First-principles data

β-Si3N4(0001) (6.0 NH2/nm², 6.0 NH/nm²), surface N atom (bonded to H and Si, and to Hf of the adsorbate; accepting an H bond from N; 0.1 Å above the adsorbate-free surface's top heavy atom) beside the adsorbed product of the step N-H* + HfCp(NMe2)3 → N-Hf(NMe2)3* + CpH, coverage 0.67 per nm² / PBEsol ΔSCF on r²SCAN+rVV10 geometries (remark: its lab check passed, but had no case like this; the product may have lower forms) / EB(N 1s) (adsorbate-free surface E_vac = 0, calibrated to one experimental line) 400.39 eV / N 1s binding energy shift relative to the substrate peak -0.16 eV